Computed values

Task: estimate the DFT (PBEsol) result for Re substituting for Cu in 2H beta-CuCNS (1 of 8 replaced).
Answer: substitutional energy 3.86 eV

Q: What does r²SCAN+rVV10 give for I substituting for S (site 1 of 2) in ordered GeS₀.₂₅Se₀.₇₅ (Pm) (1 of 4 replaced)?
A: The substitutional energy is 1.25 eV.